Simulation summary

Crystal, Symmetry, Method, Calculated band-gap energy [eV]
RbSbO3, "P-31c, no. 163", hybrid DFT (HSE06), 4.48
ZrSe2S, "P21/m, no. 11", G0W0 with spin-orbit coupling, 1.49
MgNiZrO4, P2, r2SCAN+U, 3.63
ZrAg3Si, "C2/m, no. 12", DFT (r2SCAN), 0.00